Relaxed structures from a DFT study of N on O's site near the interface of SiO2 on the polar faces of Al0.25Ga0.75N

They can include metastable forms and reference structures, such as a clean host or a free molecule. Learned potentials proposed many of the starting structures, and made any amorphous part.

A periodic cell (Al20Ga59H6N76O72Si33, charge -1), relaxed in HSE06:
266
Lattice="11.4786 0 0 -0.4415 11.4701 0 0.8757 -0.6175 24.9292" pbc="T T T"
N 8.505 7.121 0.541
N 2.296 8.794 0.517
N 5.427 7.927 0.612
N 9.397 4.114 0.693
N 3.293 5.691 0.734
N 0.159 6.434 0.71
N 7.184 1.856 0.848
N 6.235 4.851 0.764
N 10.695 9.536 0.846
N 4.504 10.995 0.817
N 1.866 0.418 0.886
N 10.355 1.092 0.918
N 1.016 3.372 0.856
N 7.714 10.321 0.851
N 4.097 2.642 0.96
Al 1.02 10.051 1.231
Ga 6.674 0.036 1.303
Ga 11.143 4.681 1.329
Ga 8.021 5.358 1.268
Ga 1.916 7.011 1.283
Ga 10.28 7.683 1.253
Ga 7.195 8.496 1.288
Ga 4.073 9.252 1.262
Ga 3.708 0.797 1.39
Ga 8.975 2.342 1.378
Ga 2.778 3.943 1.423
Al 5.023 6.162 1.354
Al 9.422 10.826 1.416
Al 0.569 1.63 1.455
Ga 5.874 3.124 1.495
N 10.256 7.692 3.228
N 1.071 9.961 3.192
N 6.748 0.07 3.312
N 0.591 1.624 3.325
N 8.942 2.378 3.333
N 11.148 4.668 3.284
N 8.017 5.417 3.255
N 4.993 6.195 3.268
N 1.947 6.981 3.273
N 7.134 8.454 3.252
N 4.083 9.16 3.286
N 9.41 10.767 3.299
N 3.677 0.848 3.364
N 5.879 3.177 3.415
N 2.787 3.977 3.365
Ga 10.757 9.482 3.843
Ga 1.907 0.299 3.881
Ga 10.287 1.097 3.907
Ga 1.008 3.415 3.936
Ga 9.371 4.176 3.912
Al 6.297 4.946 3.91
Al 3.246 5.728 3.901
Ga 0.144 6.454 3.875
Ga 8.487 7.198 3.883
Al 5.406 7.954 3.881
Al 2.352 8.732 3.884
Ga 7.621 10.254 3.894
Ga 4.546 10.987 3.89
Ga 7.179 1.839 3.956
Ga 4.094 2.637 3.962
N 1.9 0.314 5.838
N 6.3 4.948 5.815
N 3.213 5.733 5.814
N 8.496 7.221 5.844
N 5.397 7.992 5.795
N 2.368 8.712 5.821
N 10.742 9.489 5.803
N 10.285 1.09 5.851
N 7.164 1.82 5.904
N 4.089 2.633 5.907
N 0.972 3.424 5.874
N 9.418 4.188 5.867
N 0.161 6.426 5.856
N 7.594 10.281 5.867
N 4.569 10.981 5.888
Ga 8.952 2.375 6.443
Al 11.157 4.671 6.444
Al 1.904 6.956 6.417
Ga 10.274 7.719 6.441
Al 4.116 9.228 6.432
Ga 1.021 10.002 6.44
Ga 9.397 10.758 6.426
Al 6.736 0.062 6.463
Ga 3.673 0.814 6.459
Ga 0.58 1.603 6.451
Ga 5.874 3.165 6.485
Ga 2.755 3.939 6.453
Ga 8.055 5.439 6.503
Ga 4.99 6.22 6.502
Ga 7.152 8.484 6.49
N 11.157 4.643 8.333
N 1.909 6.934 8.328
N 6.735 0.087 8.369
N 3.644 0.86 8.435
N 0.613 1.562 8.4
N 8.95 2.367 8.367
N 5.842 3.209 8.446
N 2.786 3.898 8.395
N 10.245 7.744 8.393
N 4.152 9.202 8.358
N 1.031 10.059 8.412
N 9.406 10.748 8.369
N 8.011 5.421 8.463
N 5.038 6.221 8.503
N 7.109 8.46 8.461
Al 4.095 2.657 8.933
Ga 0.09 6.441 8.92
Ga 2.358 8.736 8.901
Al 1.912 0.342 8.992
Ga 10.276 1.081 8.952
Ga 7.183 1.888 9.013
Ga 1.007 3.37 9.023
Ga 9.389 4.145 9.011
Ga 3.257 5.659 9.033
Ga 10.734 9.511 9.044
Ga 7.628 10.262 8.989
Ga 4.542 11.008 8.996
Al 6.301 4.93 9.138
Ga 8.484 7.216 9.097
Al 5.399 7.985 9.147
N 4.067 2.691 10.785
N 0.127 6.47 10.843
N 2.329 8.668 10.848
N 1.933 0.35 10.944
N 10.27 1.098 10.858
N 9.413 4.089 10.927
N 7.66 10.277 10.91
N 7.237 1.896 10.959
N 0.973 3.288 10.971
N 3.183 5.699 11.025
N 8.504 7.226 11.041
N 10.775 9.555 11.046
N 4.506 10.993 11.001
N 6.301 4.915 11.1
N 5.319 8.063 11.141
Al 1.848 6.927 11.16
Ga 3.731 0.938 11.356
Ga 6.765 0.103 11.516
Al 0.516 1.521 11.523
Al 9.001 2.35 11.541
Ga 11.18 4.655 11.509
Ga 1.115 10.017 11.483
Ga 9.397 10.818 11.522
Ga 5.811 3.068 11.595
Ga 2.727 3.863 11.659
Ga 8.149 5.392 11.674
Ga 10.3 7.715 11.719
Ga 7.193 8.532 11.685
Al 3.914 9.307 11.674
Ga 4.961 6.203 11.8
O 11.714 0.928 13.139
O 5.173 2.119 13.094
O 2.755 9.661 13.133
O 9.328 2.137 13.231
H 2.779 3.745 13.184
O 11.417 5.153 13.234
H 10.528 7.843 13.234
O 6.939 -0.067 13.283
O 8.741 5.289 13.38
O 7.519 8.929 13.45
O 5.013 6.081 13.629
O 9.082 11.048 13.723
Si 10.312 1.083 13.937
Si 7.497 10.42 14.04
Si 10.131 5.255 14.186
Si 5.3 2.371 14.689
Si 3.083 9.314 14.731
O 6.464 3.514 14.846
O 3.411 7.751 14.778
O 4.41 10.18 14.943
Si 4.229 6.375 15.005
O 3.83 2.78 15.236
O 10.234 4.012 15.209
O 3.057 5.269 15.25
O 10.17 6.559 15.184
O 10.69 1.476 15.457
O 5.737 1.11 15.585
O 6.947 10.504 15.571
O 1.236 3.247 15.684
Si 2.753 3.802 15.864
O 1.956 9.582 15.863
Si 5.42 11.007 15.889
Si 11.147 2.96 15.99
O 7.859 5.605 15.958
Si 7.226 4.098 16.145
Si 9.053 6.685 16.327
O 5.17 6.532 16.354
O 8.736 8.279 16.553
O 11.017 9.641 16.702
O 8.246 3.014 16.768
Si 1.07 9.449 17.23
O 6.06 4.267 17.262
O 2.983 3.909 17.437
Si 9.565 9.402 17.395
O 4.907 10.688 17.376
O 10.729 3.061 17.562
O 8.712 10.761 17.642
Si 5.704 5.775 17.72
O 9.585 6.207 17.779
Si 9.186 2.975 18.096
O 1.234 8.039 18.053
O 1.482 10.65 18.252
O 7.037 6.305 18.531
Si 3.211 4.691 18.81
O 4.492 5.689 18.768
Si 5.432 -0.367 18.944
O 9.009 1.602 18.899
O 9.941 8.929 18.898
Si 8.559 0.062 18.964
Si 8.547 5.797 18.956
O 6.984 -0.012 19.111
O 8.707 4.183 19.077
O 1.949 5.651 19.1
O 4.566 0.985 19.195
Si 1.513 7.172 19.428
Si 1.736 -0.294 19.789
O 3.474 3.497 19.845
O 4.505 9.798 19.787
O 2.135 1.263 19.972
Si 3.624 1.921 20.148
O 2.699 7.9 20.238
Si 10.011 9.862 20.233
O 11.245 10.894 20.214
O 9.014 6.496 20.323
O 8.705 10.795 20.283
O 11.668 6.961 20.36
O 2.212 10.371 20.829
Si 3.387 9.245 20.858
Si 10.261 7.153 21.122
O 10.078 8.741 21.374
O 4.293 1.956 21.609
O 5.918 -0.083 21.765
N 3.918 9.035 22.459
Si 5.288 1.134 22.578
O 10.168 6.463 22.614
O 6.453 8.262 22.689
Ga 5.712 9.897 22.756
O 5.393 4.216 23.235
O 1.765 7.276 23.193
O 11.508 4.298 23.329
O 6.422 1.934 23.412
O 10.283 1.916 23.355
O 8.813 4.034 23.376
O 2.779 4.641 23.372
O 1.57 0.792 23.497
O 7.482 6.097 23.476
O 10.031 10.457 23.541
O 4.69 6.595 23.56
Si 2.827 8.407 23.61
O 7.3 10.564 23.602
O 4.201 0.435 23.656
Ga 7.044 3.703 23.737
Ga 1.252 5.586 23.681
Si 9.004 6.683 23.731
Si 6.22 7.127 23.74
O 8.782 8.258 23.67
Si 10.249 3.443 23.802
Ga 11.288 0.544 23.869
Si 4.221 5.057 23.861
O 1.889 9.771 23.852
Si 2.744 -0.132 24.048
Si 8.638 9.82 23.995
H 7.962 1.225 24.757
H 1.926 2.741 24.761
H 11.534 8.988 24.754
H 5.086 2.022 24.876

A periodic cell (Al20Ga59H6N76O72Si33, charge +3), relaxed in HSE06:
266
Lattice="11.4786 0 0 -0.4415 11.4701 0 0.8757 -0.6175 24.9292" pbc="T T T"
N 8.526 7.181 0.498
N 9.381 4.072 0.633
N 5.384 7.818 0.562
N 4.571 10.94 0.59
N 6.221 4.86 0.708
N 3.221 5.718 0.734
N 0.124 6.355 0.744
N 1.873 0.235 0.795
N 7.199 1.829 0.834
N 1.024 3.289 0.805
N 2.195 8.732 0.795
N 10.381 1.038 0.901
N 10.749 9.504 0.888
N 7.725 10.255 0.861
N 4.124 2.62 0.957
Ga 8.041 5.348 1.248
Ga 10.295 7.655 1.318
Ga 7.192 8.441 1.332
Ga 4.065 9.192 1.308
Ga 6.746 0.024 1.383
Ga 3.704 0.768 1.353
Al 0.605 1.539 1.436
Ga 9.009 2.308 1.388
Ga 2.761 3.891 1.427
Ga 11.124 4.591 1.35
Al 4.981 6.099 1.408
Ga 5.903 3.115 1.489
Ga 1.814 6.919 1.486
Al 0.99 9.998 1.497
Al 9.451 10.778 1.45
N 8.02 5.39 3.213
N 6.738 0.032 3.303
N 3.7 0.786 3.292
N 0.624 1.571 3.292
N 8.96 2.335 3.317
N 2.791 3.94 3.344
N 11.149 4.617 3.279
N 4.979 6.157 3.277
N 10.258 7.66 3.259
N 7.122 8.415 3.251
N 4.095 9.148 3.256
N 1.063 9.936 3.336
N 9.411 10.729 3.311
N 5.899 3.154 3.387
N 1.932 6.93 3.381
Ga 10.31 1.061 3.935
Ga 9.371 4.136 3.932
Al 6.309 4.915 3.935
Ga 8.486 7.157 3.921
Al 5.405 7.918 3.919
Ga 10.729 9.445 3.943
Ga 7.629 10.219 3.937
Ga 1.93 0.288 3.955
Ga 7.197 1.82 3.977
Ga 4.113 2.599 3.957
Ga 1.012 3.367 3.957
Al 3.245 5.67 3.97
Ga 0.113 6.395 3.96
Al 2.361 8.695 3.966
Ga 4.552 10.961 3.961
N 6.312 4.921 5.815
N 3.224 5.692 5.844
N 5.398 7.968 5.802
N 1.921 0.298 5.867
N 10.302 1.063 5.856
N 7.175 1.79 5.897
N 4.101 2.597 5.882
N 0.979 3.391 5.875
N 9.423 4.161 5.863
N 0.158 6.392 5.894
N 8.498 7.192 5.853
N 2.39 8.683 5.856
N 10.743 9.46 5.856
N 7.6 10.256 5.874
N 4.577 10.955 5.9
Al 6.75 0.04 6.499
Ga 3.686 0.797 6.514
Ga 0.589 1.58 6.5
Ga 8.966 2.348 6.472
Ga 5.883 3.139 6.508
Ga 2.764 3.898 6.486
Al 11.161 4.634 6.484
Ga 8.064 5.408 6.538
Ga 5.001 6.188 6.541
Al 1.913 6.919 6.462
Ga 10.273 7.689 6.501
Ga 7.158 8.456 6.526
Al 4.129 9.199 6.488
Ga 1.033 9.978 6.488
Ga 9.404 10.74 6.478
N 1.918 6.908 8.348
N 6.747 0.068 8.382
N 0.625 1.541 8.425
N 8.965 2.348 8.38
N 2.797 3.872 8.407
N 11.166 4.615 8.355
N 10.258 7.724 8.426
N 4.165 9.186 8.384
N 1.046 10.039 8.431
N 9.419 10.732 8.399
N 3.657 0.843 8.457
N 5.852 3.19 8.451
N 8.026 5.4 8.476
N 5.05 6.202 8.514
N 7.123 8.441 8.473
Ga 2.366 8.71 8.932
Al 1.92 0.318 9.035
Ga 10.288 1.065 8.995
Ga 7.199 1.87 9.034
Al 4.106 2.641 8.963
Ga 0.101 6.414 8.958
Ga 7.643 10.245 9.021
Ga 4.558 10.992 9.03
Ga 1.019 3.349 9.063
Ga 9.401 4.124 9.05
Ga 3.266 5.637 9.06
Ga 8.499 7.195 9.127
Ga 10.753 9.493 9.091
Al 6.316 4.917 9.16
Al 5.414 7.967 9.171
N 4.078 2.683 10.802
N 10.288 1.089 10.892
N 0.14 6.452 10.869
N 2.345 8.643 10.861
N 7.678 10.27 10.93
N 1.945 0.332 10.97
N 7.254 1.887 10.966
N 0.989 3.278 10.999
N 9.424 4.08 10.961
N 3.199 5.684 11.038
N 4.518 10.987 11.02
N 6.317 4.921 11.114
N 8.524 7.215 11.055
N 5.338 8.056 11.147
N 10.803 9.544 11.078
Al 1.86 6.907 11.193
Ga 3.734 0.931 11.365
Ga 6.779 0.099 11.526
Ga 11.195 4.642 11.548
Ga 9.423 10.805 11.547
Al 0.537 1.513 11.556
Al 9.013 2.34 11.57
Ga 5.834 3.076 11.582
Ga 1.148 9.998 11.557
Ga 2.743 3.854 11.686
Ga 8.166 5.391 11.706
Ga 10.317 7.704 11.747
Ga 7.215 8.517 11.69
Al 3.929 9.294 11.651
Ga 4.969 6.202 11.811
O 5.225 2.175 13.088
O 2.653 9.684 13.105
O 11.741 0.954 13.182
H 2.791 3.758 13.212
O 6.956 -0.103 13.291
O 9.328 2.138 13.263
O 11.444 5.162 13.267
H 10.561 7.837 13.259
O 8.762 5.342 13.414
O 7.592 8.901 13.444
O 4.972 6.166 13.646
O 9.124 11.048 13.73
Si 10.331 1.102 13.961
Si 7.559 10.395 14.01
Si 10.156 5.29 14.21
Si 5.335 2.477 14.661
Si 3.057 9.39 14.684
O 6.453 3.656 14.848
O 3.376 7.837 14.835
O 4.368 10.3 14.799
Si 4.202 6.45 15.022
O 3.851 2.826 15.214
O 10.227 4.045 15.235
O 10.213 6.59 15.225
O 3.048 5.331 15.303
O 5.845 1.211 15.511
O 10.692 1.5 15.491
O 6.97 10.486 15.527
Si 5.908 -0.376 15.68
O 1.24 3.277 15.698
Si 2.759 3.829 15.837
O 1.943 9.694 15.864
Si 11.146 2.993 16
O 7.853 5.719 15.998
Si 7.216 4.208 16.154
Si 9.064 6.784 16.319
O 5.145 6.636 16.373
O 8.791 8.408 16.46
O 8.226 3.115 16.784
O 10.999 9.931 16.813
Si 1.001 9.403 17.126
O 4.93 10.804 17.175
O 6.051 4.367 17.283
O 3.02 3.869 17.425
Si 9.487 9.551 17.361
O 10.726 3.115 17.58
O 8.602 10.88 17.643
Si 5.668 5.868 17.725
O 9.535 6.385 17.824
O 0.999 7.917 17.785
Si 9.178 3.081 18.096
O 1.687 10.285 18.511
O 6.972 6.402 18.59
Si 5.379 -0.108 18.655
Si 3.17 4.742 18.738
O 4.415 5.774 18.751
Si 8.458 0.209 18.947
O 4.44 1.196 18.879
O 8.977 1.717 18.933
O 9.818 9.011 18.86
O 1.836 5.63 18.982
Si 8.495 5.902 18.965
O 6.866 0.215 19.105
O 8.709 4.298 19.078
Si 1.321 7.12 19.183
O 4.314 10.068 19.473
Si 2.838 9.576 19.707
O 2.012 1.355 19.759
O 2.551 8.024 19.815
Si 1.554 -0.156 19.868
Si 3.519 2.019 19.93
O 3.382 3.611 19.87
O 11.507 -0.443 20.087
Si 9.84 9.948 20.173
O 11.603 7.048 20.269
O 8.539 10.871 20.268
O 8.951 6.575 20.376
O 2.101 10.465 20.841
Si 10.224 7.268 21.073
O 10.022 8.858 21.329
O 4.135 1.784 21.386
O 6.046 8.263 21.58
O 5.812 -0.102 22.198
Si 5.078 1.274 22.556
O 10.263 6.677 22.63
N 6.03 8.343 22.76
O 5.981 2.448 23.218
O 11.411 4.327 23.247
O 1.567 0.127 23.271
O 10.513 1.827 23.308
O 8.782 3.753 23.251
O 2.73 4.747 23.286
O 5.546 5.257 23.392
O 7.68 6.075 23.358
O 1.528 7.385 23.429
O 8.429 8.305 23.544
O 3.034 9.625 23.505
O 4.111 7.058 23.619
Ga 5.856 10.339 23.577
O 7.612 10.806 23.576
O 4.042 0.764 23.742
Si 10.253 3.338 23.742
Ga 7.058 3.852 23.712
Ga 1.103 5.587 23.714
Si 9.088 6.829 23.716
O 10.221 10.207 23.658
Si 6.253 6.778 23.783
Ga 11.37 0.388 23.877
Si 3.992 5.388 23.945
Si 2.896 -0.349 23.965
Si 2.839 8.086 23.991
Si 8.745 9.81 24.045
H 8.066 1.175 24.742
H 1.941 2.7 24.714
H 11.602 8.948 24.795
H 5.061 2.052 24.873

A periodic cell (Al20Ga59H6N76O72Si33, charge +5), relaxed in HSE06:
266
Lattice="11.4786 0 0 -0.4415 11.4701 0 0.8757 -0.6175 24.9292" pbc="T T T"
N 8.544 7.176 0.504
N 9.4 4.068 0.64
N 5.402 7.815 0.566
N 4.59 10.936 0.591
N 6.239 4.856 0.712
N 3.238 5.713 0.739
N 1.892 0.231 0.796
N 7.22 1.825 0.837
N 1.042 3.286 0.811
N 0.144 6.351 0.754
N 2.214 8.728 0.8
N 10.401 1.034 0.908
N 10.768 9.498 0.897
N 7.745 10.25 0.87
N 4.143 2.614 0.958
Ga 8.059 5.343 1.243
Ga 3.723 0.763 1.346
Ga 10.314 7.651 1.318
Ga 7.208 8.437 1.329
Ga 4.084 9.189 1.302
Ga 6.764 0.02 1.379
Al 0.626 1.534 1.434
Ga 9.029 2.304 1.385
Ga 2.781 3.886 1.423
Ga 11.143 4.587 1.351
Al 5 6.095 1.404
Ga 5.923 3.109 1.483
Ga 1.834 6.915 1.488
Al 1.01 9.995 1.498
Al 9.472 10.774 1.452
N 8.041 5.387 3.219
N 6.759 0.027 3.307
N 3.72 0.781 3.294
N 0.645 1.566 3.296
N 8.981 2.329 3.322
N 2.812 3.935 3.346
N 11.171 4.614 3.29
N 5 6.153 3.278
N 10.28 7.656 3.271
N 7.145 8.41 3.257
N 4.115 9.145 3.259
N 1.082 9.932 3.344
N 9.435 10.724 3.321
N 5.919 3.147 3.388
N 1.952 6.926 3.391
Ga 1.952 0.286 3.947
Ga 10.332 1.058 3.928
Ga 4.134 2.593 3.945
Ga 1.035 3.36 3.947
Ga 9.391 4.129 3.921
Al 6.328 4.909 3.921
Ga 8.508 7.152 3.914
Al 5.426 7.914 3.906
Ga 10.752 9.44 3.941
Ga 7.65 10.215 3.927
Ga 7.217 1.815 3.968
Al 3.268 5.664 3.961
Ga 0.135 6.391 3.957
Al 2.385 8.693 3.958
Ga 4.573 10.958 3.952
N 6.331 4.913 5.81
N 3.249 5.686 5.844
N 5.421 7.964 5.798
N 1.944 0.294 5.87
N 10.327 1.058 5.862
N 7.199 1.784 5.899
N 4.122 2.59 5.881
N 1.003 3.382 5.875
N 9.444 4.152 5.865
N 0.181 6.39 5.913
N 8.523 7.187 5.865
N 2.415 8.682 5.861
N 10.766 9.454 5.873
N 7.625 10.254 5.879
N 4.601 10.953 5.902
Al 1.947 6.919 6.443
Al 6.772 0.037 6.489
Ga 3.709 0.792 6.501
Ga 0.614 1.574 6.492
Ga 8.986 2.338 6.459
Ga 5.902 3.129 6.488
Ga 2.788 3.89 6.468
Al 11.184 4.619 6.461
Ga 8.081 5.394 6.507
Ga 5.026 6.186 6.517
Ga 10.295 7.685 6.491
Ga 7.176 8.457 6.501
Al 4.157 9.199 6.474
Ga 1.062 9.979 6.47
Ga 9.425 10.741 6.463
N 11.192 4.6 8.346
N 1.962 6.911 8.348
N 6.776 0.06 8.385
N 0.649 1.536 8.434
N 8.988 2.338 8.382
N 5.871 3.176 8.444
N 2.819 3.865 8.401
N 4.197 9.184 8.381
N 1.075 10.041 8.438
N 9.447 10.733 8.408
N 3.678 0.834 8.458
N 8.037 5.383 8.463
N 5.08 6.204 8.503
N 10.283 7.717 8.472
N 7.143 8.442 8.466
Al 4.126 2.629 8.948
Ga 0.164 6.386 8.873
Ga 2.405 8.721 8.915
Al 1.949 0.321 9.039
Ga 10.316 1.069 8.992
Ga 7.218 1.864 9.02
Ga 1.05 3.339 9.05
Ga 9.42 4.116 9.011
Ga 3.311 5.621 9.033
Ga 10.794 9.522 9.034
Ga 7.667 10.241 9.008
Ga 4.58 10.993 9.014
Al 6.319 4.899 9.129
Ga 8.474 7.172 9.054
Al 5.439 7.965 9.159
N 4.089 2.677 10.793
N 0.211 6.44 10.83
N 10.319 1.079 10.905
N 9.441 4.087 10.932
N 2.394 8.655 10.853
N 7.72 10.254 10.927
N 1.96 0.329 10.988
N 7.278 1.878 10.969
N 1.005 3.291 11.007
N 3.243 5.677 11.021
N 8.529 7.18 11.044
N 4.541 10.987 11.012
N 6.311 4.904 11.089
Al 1.939 6.918 11.128
N 5.392 8.058 11.164
N 10.843 9.509 11.175
Ga 10.332 7.677 11.254
Ga 3.761 0.929 11.376
Ga 6.8 0.086 11.503
Al 9.035 2.343 11.543
Ga 11.206 4.635 11.501
Al 0.566 1.52 11.571
Ga 5.84 3.055 11.571
Ga 8.13 5.334 11.643
Al 3.979 9.299 11.646
Ga 1.225 9.999 11.607
Ga 9.44 10.811 11.562
Ga 2.777 3.856 11.676
Ga 7.251 8.531 11.709
Ga 4.994 6.2 11.813
O 5.216 2.141 13.075
O 2.635 9.698 13.112
O 11.761 1.026 13.218
O 9.374 2.261 13.247
H 2.79 3.789 13.204
O 11.23 5.356 13.194
O 6.94 -0.246 13.252
O 8.555 5.243 13.416
O 7.867 8.892 13.445
O 5.009 6.216 13.648
O 9.572 -0.321 13.754
Si 10.343 1.201 13.967
Si 7.617 10.389 14.019
Si 9.963 5.238 14.131
H 9.566 7.54 14.461
Si 5.289 2.428 14.657
Si 3.027 9.375 14.697
O 3.318 7.812 14.822
O 4.367 10.238 14.821
O 6.379 3.628 14.884
Si 4.197 6.455 15.012
O 9.875 6.804 15.023
O 3.798 2.763 15.203
O 3.073 5.303 15.249
O 10.252 4.304 15.377
O 5.842 1.159 15.471
O 10.637 1.665 15.488
O 6.98 10.445 15.512
O 1.212 3.362 15.711
Si 5.469 11.048 15.686
Si 2.765 3.828 15.836
O 1.893 9.685 15.855
O 7.753 5.716 15.969
Si 11.132 3.113 16.057
Si 7.131 4.181 16.189
O 5.115 6.638 16.383
Si 8.834 6.827 16.404
O 8.68 8.443 16.509
O 8.217 3.152 16.789
O 10.943 9.898 16.79
Si 0.963 9.407 17.137
O 4.962 10.787 17.188
O 6.007 4.371 17.335
O 3.053 3.893 17.412
Si 9.441 9.588 17.4
O 10.697 3.187 17.623
O 8.568 10.918 17.661
Si 5.622 5.884 17.751
O 9.497 6.355 17.78
O 0.952 7.909 17.768
Si 9.146 3.104 18.128
O 6.968 6.438 18.549
O 1.647 10.283 18.503
Si 5.358 -0.101 18.664
O 4.407 1.199 18.848
Si 3.15 4.743 18.75
O 4.388 5.794 18.786
O 8.955 1.738 18.948
O 1.805 5.623 18.948
O 9.773 9.023 18.876
Si 8.425 0.232 18.986
Si 8.469 5.912 18.99
O 6.836 0.245 19.133
O 8.659 4.316 19.103
Si 1.3 7.115 19.17
O 4.283 10.076 19.47
Si 2.812 9.57 19.705
O 2.001 1.35 19.773
O 2.537 8.016 19.78
Si 1.529 -0.155 19.881
Si 3.51 2.012 19.934
O 3.354 3.604 19.867
O 11.475 -0.428 20.074
Si 9.816 9.963 20.199
O 11.584 7.048 20.253
O 8.513 10.882 20.29
O 8.945 6.613 20.361
O 2.063 10.442 20.84
Si 10.227 7.277 21.088
O 10.026 8.867 21.339
O 4.161 1.774 21.369
O 6.068 8.265 21.581
O 5.83 -0.106 22.194
Si 5.096 1.27 22.553
O 10.264 6.668 22.624
N 6.048 8.344 22.762
O 5.995 2.446 23.214
O 1.582 0.123 23.269
O 10.527 1.824 23.314
O 8.8 3.758 23.257
O 11.425 4.329 23.251
O 2.749 4.737 23.29
O 5.563 5.25 23.395
O 7.69 6.075 23.36
O 1.547 7.375 23.432
O 3.048 9.62 23.505
O 4.133 7.052 23.624
O 8.449 8.303 23.552
Ga 5.877 10.338 23.575
O 7.633 10.805 23.584
O 4.056 0.761 23.736
Si 10.27 3.337 23.745
Ga 7.073 3.848 23.711
Ga 1.126 5.577 23.721
Si 9.097 6.823 23.723
O 10.242 10.203 23.669
Si 6.261 6.776 23.784
Ga 11.387 0.387 23.881
Si 4.01 5.38 23.948
Si 2.912 -0.354 23.963
Si 2.857 8.08 23.993
Si 8.765 9.807 24.053
H 8.088 1.169 24.745
H 1.958 2.697 24.719
H 11.621 8.944 24.804
H 5.078 2.046 24.873
